{"formula": "parallel bilayer of CdI2-type ZnBr2 on HfSe2 sliding from AbC AbC to AbC BcA stacking", "case": "stacking written from the bottom layer up, anion sites capitalized, lattice mismatch fully accommodated by strain", "xc": "r²SCAN+rVV10", "remark": "not checked against measurements; rough, as the fitted sliding curve is poor", "interlayer sliding barrier out of the AbC AbC stacking [meV per unit cell]": 16.54, "area-normalized sliding barrier from AbC AbC stacking [meV/Å²]": 1.367, "barrier to interlayer sliding from the AbC BcA stacking order [meV per unit cell]": 8.31}
{"formula": "parallel GaSe bilayer along the AbbA BccB → AbbA CaaC sliding path", "case": "compressed along the stacking direction at 1 GPa, stacking written bottom first, anions in caps", "xc": "optB86b-vdW", "remark": "not checked against measurements; sensitive to the choice of valence shells", "sliding barrier ΔE [meV per unit cell]": 23.60, "E_barrier/A for interlayer sliding [meV/Å²]": 1.914, "critical shear stress for interlayer sliding [MPa]": 441}